Simulation summary

DFT (r2SCAN) predicts that Li₄MnOCl₄ [P3m1, #156] has a formation energy of -2.00 eV per atom.

DFT (r2SCAN) predicts that MoHg₂P₂S₂ [P3m1, #156] has a formation energy of -0.40 eV per atom.

r2SCAN+rVV10 gives the silver lead bromide AgPbBr₃ [R3̄, #148] a formation energy of -0.77 eV per atom.

r2SCAN+rVV10 predicts that the cesium titanium sulfide Cs₂TiS₄ [C2/c, #15] has a formation energy of -1.43 eV per atom.

hybrid DFT (HSE06) gives LiBN₂H₆ [P1, #1] a formation energy of -0.46 eV per atom.

r2SCAN+U gives BaNi2F6 [Pnma] a formation energy of -2.93 eV per atom.

DFT (r2SCAN) predicts that the indium protactinium fluoride InPaF₆ [P6̄, #174] has a formation energy of -3.45 eV per atom.

r2SCAN+rVV10 gives the sodium lanthanum mercury fluoride NaLaHgF₆ [P3, #143] a formation energy of -3.24 eV per atom.